Computed values

Task: estimate the DFT (LDA) result for the (11-20) surface of MoRu (P-6m2) (12.3 Å film).
Answer: electronic density of states near the Fermi level (within about 0.2 eV) 0.908 states/eV per atom

Q: What does DFT-PBE give for the (010) surface of WMo2AlN4 (Cm) (7.7 Å film)?
A: The surface energy per unit area is 1.25 J/m^2.